Calculated properties

DFT-LDA gives Pt$_{2}$FeZr$_{5}$(100) surface (Pbam, no. 55) (thickness t = 7.2 Å) a computed energy band gap of 0.00 eV.
r2SCAN meta-GGA gives MoPt (P4/mmm) a computed energy band gap of 0.00 eV.
HSE06 hybrid DFT gives WAl$_{2}$O$_{6}$(11-20) surface (P-31m, no. 162) (thickness t = 9.5 Å) a computed energy band gap of 4.08 eV.
HSE06 hybrid DFT predicts that Ca$_{3}$SiO$_{4}$Br$_{2}$ (P-1, no. 2) has a computed energy band gap of 5.78 eV.
r2SCAN meta-GGA predicts that Zr$_{3}$Hf$_{2}$C$_{5}$(100) surface (C2/m, no. 12) (thickness t = 9.5 Å) has a computed energy band gap of 0.00 eV.
HSE06 hybrid DFT predicts that Sn$_{3}$Au$_{3}$Ca(010) surface (P2$_{1}$/m, no. 11) (thickness t = 4.7 Å) has a computed energy band gap of 0.00 eV.
HISS+SOC gives Pb$_{6}$STe$_{5}$(10-10) surface (P-3m1, no. 164) (thickness t = 7.8 Å) a computed energy band gap of 0.88 eV.
HSE06 hybrid DFT gives TaTi2Ni3Al18 (C2) a computed energy band gap of 0.00 eV.
r2SCAN+rVV10 gives Al$_{2}$Ni$_{2}$Sc(100) surface (P4/nmm, no. 129) (thickness t = 7.6 Å) a computed energy band gap of 0.00 eV.
TM predicts that InAg$_{8}$Au$_{2}$(110) surface (C2/m, no. 12) (thickness t = 7.9 Å) has a computed energy band gap of 0.00 eV.
HSE03+SOC predicts that Ga$_{2}$Pd$_{2}$ScLa(10-10) surface (P-3m1, no. 164) (thickness t = 15.4 Å) has a computed energy band gap of 0.00 eV.
DFT (PBEsol) gives PtSbAs (P2$_{1}$3, no. 198) a computed energy band gap of 0.00 eV.
HSE06+D3 predicts that an atomically thin sheet of BiCaBS$_{4}$ (C2/m, no. 12) (N = 2 layers) has a computed energy band gap of 3.04 eV.
r2SCAN+SOC gives the (101) surface of La3V2N6 (I4/mmm) (7.6 Å film) a computed energy band gap of 0.00 eV.
r2SCAN meta-GGA predicts that Ag$_{2}$Au$_{5}$In$_{3}$Ni$_{2}$ (Imm2, no. 44) has a computed energy band gap of 0.00 eV.
HSE06 hybrid DFT gives Sn$_{2}$Ni$_{8}$Sb(001) surface (Immm, no. 71) (thickness t = 10.9 Å) a computed energy band gap of 0.00 eV.
WC predicts that Zr3AlO (Cmcm) has a computed energy band gap of 0.00 eV.
TPSSh predicts that Pb3SnS2Se2 (C2/m) has a computed energy band gap of 0.45 eV.
DFT (PBEsol) predicts that CaKAs (P4/nmm, no. 129) has a computed energy band gap of 1.44 eV.
HSE06 hybrid DFT gives NiScMg(110) surface (P4/mmm, no. 123) (thickness t = 4.5 Å) a computed energy band gap of 0.00 eV.
HSE06 hybrid DFT gives In$_{4}$AgRh$_{5}$(101) surface (P4/mmm, no. 123) (thickness t = 12.5 Å) a computed energy band gap of 0.00 eV.
HSE06 hybrid DFT predicts that Na$_{2}$ZnSiSe$_{4}$ (Fmm2, no. 42) has a computed energy band gap of 2.05 eV.
HISS predicts that the (010) surface of FeSeS (P21/c) (5.5 Å film) (remark: doubtful: the k-points may have missed a band edge, or a crossing of bands) has a computed energy band gap of 2.38 eV.
HSE06 hybrid DFT gives CuAuBa$_{2}$(11-20) surface (R3m, no. 160) (thickness t = 11.4 Å) a computed energy band gap of 0.00 eV.